Computed values

formula & symmetry & functional & result \\
\hline
monoclinic LiZn$_{2}$GaO$_{4}$ & Pc & r²SCAN & energy above the lowest-energy combination of other phases 2 meV per atom \\
Ba2TaMo3P4 & P42/mcm & GGA-PBE & average volume per atom 21.3 Å³/atom \\
monoclinic K$_{3}$SbI & C2/m & r2SCAN+rVV10 & average volume per atom 43.8 Å³/atom \\
Na3LaH2O2 & R-3m & HSE & theoretical band-gap energy 5.01 eV \\